According to PBE, the point defect Ba_Rb (site 1 of 2) in Rb2Sn2O3 (space group No. 166) (substituted fraction x = 1/8) (remark: doubtful) has a total magnetic moment per cell of 0.247 Bohr magnetons and a highest spin magnetic moment among all atomic sites of 0.007 Bohr magnetons.
According to LDA, the point defect Sb_S (next to 2 In and 1 Sn) in In4SnS8 (space group No. 160) (substituted fraction x = 1/16) (remark: doubtful) has a total magnetic moment per cell of 0.305 Bohr magnetons and a highest spin magnetic moment among all atomic sites of 0.068 Bohr magnetons.
At the PBE level, Mo substituting for Ta in Li2TaNbO6 (space group R3) (1 in 4) shows a total magnetic moment per cell of 0.998 Bohr magnetons.
According to revPBE+D3, the point defect F_O in RbAuO (space group No. 139) (8.33% F doping) has a total magnetic moment per cell of 1 Bohr magnetons and a highest spin magnetic moment among all atomic sites of 0.223 Bohr magnetons.